| Crystal | Space group | Theory | Lowest optical phonon at the zone centre (negative if imaginary) [cm⁻¹] |
|---|---|---|---|
| CdBeSeTe | R3m, #160 | PET-OMat-S+D3(BJ) (machine-learned potential) | 40.04 |
| RhPdIn2 | Fm-3m, #225 | HISS | 109.2 |
| RbBaHgBi | F-43m, #216 | PET-MAD-S 1.6 (machine-learned potential) | 31.89 |
| BaNi2Si | P63/mmc | r²SCAN | 36.23 |
| Cr4Al | I4/m, #87 | PET-OMat-S (machine-learned potential) | 210.0 |
| Rh3Ni3Ru2Al8 | P4mm, #99 | GGA-PBEsol | 104.6 |
| Sc4PtAg2Ga | R-3m, #166 | GGA-PBEsol | 51.84 |
| Ag8Cu | C2/m, #12 | PET-OMat-S (machine-learned potential) | 45.99 |
| Zr2CoNiSb2 | P-4m2, #115 | MACE-MPA-0 (machine-learned potential) | 111.0 |
| VPt3S3Se5 | P3m1, #156 | r2SCAN+D3(BJ) | -66.34 |
| Sc2Al2B3N7 | Imm2, #44 | SevenNet-0 (machine-learned potential) | -80.50 |
| Cu2Sc2SiGeSe8 | C2, #5 | SevenNet-0+D3(BJ) (machine-learned potential) | 32.46 |